Calculated properties

Within r2SCAN, amorphous Zr70P24Ta6 (remark: a learned potential made the glass) is found to have a density of 6.752 g/cm³, a mean coordination of 11.807, a mean bond length of 3.067 Å and a formation energy of -0.670 eV/atom.
Within r²SCAN+rVV10, amorphous Sb10Se69Te21 (remark: a learned potential made the glass) is found to have a density of 4.89 g/cm³.